Computed values

Q: What does hybrid DFT (HSE06) give for monoclinic LaOBr2 [C2/m, no. 12]?
A: The calculated least direct gap is 3.19 eV.

Q: What does hybrid DFT (HSE06) give for monoclinic TiPN3 [C2/c, no. 15]?
A: The calculated least direct gap is 2.10 eV.

Task: estimate the hybrid DFT (HSE06) result for rhombohedral Nb2CuLiO6 [R3, no. 146].
Answer: calculated least direct gap 2.40 eV

Task: estimate the hybrid DFT (HSE06) result for Cs2PbHgBr6 [Fm-3m].
Answer: calculated least direct gap 2.47 eV

Q: What does hybrid DFT (HSE06) give for orthorhombic Li2GeS3 (lithium metathiogermanate) [Cmc21, no. 36]?
A: The calculated least direct gap is 3.77 eV.

Task: estimate the r2SCAN+D4 result for AlGeS3 [P-31m].
Answer: calculated least direct gap 2.22 eV

Task: estimate the hybrid DFT (HSE06) result for tetragonal TlNaCl4 [P4/nbm, no. 125].
Answer: calculated least direct gap 3.42 eV

Task: estimate the hybrid DFT (HSE06) result for AgZnAsO4 [I-4].
Answer: calculated least direct gap 3.34 eV

Q: What does hybrid DFT (HSE06) give for monoclinic YSbF6 [Pm, no. 6]?
A: The calculated least direct gap is 5.75 eV and the calculated band gap with spin-orbit coupling is 5.33 eV.

Task: estimate the hybrid DFT (HSE06) result for monoclinic Mo2CuK3O8 [C2, no. 5].
Answer: calculated least direct gap 3.50 eV

Task: estimate the r2SCAN+rVV10 result for tetragonal AlReSi [P4/nmm, no. 129].
Answer: calculated least direct gap 1.30 eV

Task: estimate the DFT (r2SCAN) result for monoclinic RhGaO3 [C2/m, no. 12].
Answer: calculated least direct gap 1.57 eV